LaCl3(10-10), reaction La* + Cl* + Hhfac(g) → La(hfac)* + HCl(g) at a top La atom (originally bonded to 8 Cl), 1.96 nm² supercell | r²SCAN+rVV10 (remark: not checked against measurements) | reaction energy of the ligand's uptake: -0.20 eV
the reaction Ni(PF3)4* → Ni(PF3)3* + PF3* on Al/Ni-terminated NiAl(110) precovered with 4.9 Al(CH3) per nm², 1.64 nm² cell | optB88-vdW//rev-vdW-DF2 (remark: the same calculation in rev-vdW-DF2 missed its lab check on clean surfaces' barriers; only an estimate, as no saddle converged) | activation barrier from the adsorbed reactant: 0.76 eV | reverse activation barrier from the separately adsorbed products: 1.72 eV
the aqueous cleavage of the Si-N bond of Si(NH2)2F-NHSiH3 (a cluster model of silicon nitride) by NH3, 3 further explicit waters, etchant at 1 mol/L, associative path | PBE0-D3(BJ)/SMD//B3LYP-D4 (remark: this method missed its lab check) | Gibbs energy of the fourth intermediate relative to the separated reactants (adduct, 25 °C): 65.1 kJ/mol | Gibbs energy of the fifth transition state relative to the separated reactants (H transfer, 25 °C): 64.0 kJ/mol | Gibbs energy of the fifth intermediate relative to the separated reactants (adduct, 25 °C): 64.6 kJ/mol | Gibbs energy of the sixth transition state relative to the separated reactants (Si-N breaks, 25 °C): 74.0 kJ/mol | Gibbs energy of the product complex relative to the separated reactants (25 °C): 5.1 kJ/mol
non-crystalline SiO2 carrying 4.1 Si-CH3 terminations per nm² of surface, O atom (in O2; bonded to O, and to Si of the surface) of reacted O3 (split into CH3O (with CH3 from the slab, with no bond to the surface) and O2 (on C and Si)), surface concentration Γ = 0.69 nm⁻² | HSE06 ΔSCF on r²SCAN+rVV10 geometries (remark: not checked against measurements; one small patch, and a learned potential made the glass; other products may be lower) | core-level O 1s binding-energy shift (relative to O bonded to O in gaseous O3): -3.57 eV
bare MgO(100), O atom (bonded to C, and to Mg of the surface) of intact adsorbed HCOOH, coverage 0.71 per nm² | r²SCAN+rVV10 (remark: at best metastable, as a reacted form is lower) | bond length O-C: 1.28 Å | bond length O-Mg (to the surface): 2.03 Å | height above the adsorbate-free surface's top heavy atom: 2.0 Å
short-circuited SrRuO3(001)/wurtzite AlN(0001)/SrRuO3(001) capacitor with SrO-terminated electrodes, 8 cation monolayers, cubic SrRuO3 perovskite epitaxially strained to the film, atomically sharp interfaces, single domain | r²SCAN+rVV10 (remark: not checked against measurements) | mean out-of-plane polar cation-anion offset in the bulk: 0.59 Å
A15 V3Ir (space group Pm-3n), r2SCAN structure | HSE06 + Boltzmann transport with a constant relaxation time (remark: the same calculation in r2SCAN missed its lab check on Hall coefficients for a constant mean free path; the mean Hall coefficient's sign depends on the scattering that is assumed) | ordinary weak-field Hall coefficient at 295 K (negative if electron-like): 0.007 ×10⁻¹⁰ m³/C
P at the fcc Ir Σ9 (221)[1-10] symmetric tilt GB, Γ = 1/0.89 atoms/nm² | r²SCAN (remark: only its sign was checked against measurements) | Rice-Wang change in the work of separation per solute atom (negative if embrittling) (solute at its most stable site on either fracture surface): -1.53 eV | change in the work of separation per area (solute at its most stable site on either fracture surface): -0.28 J/m²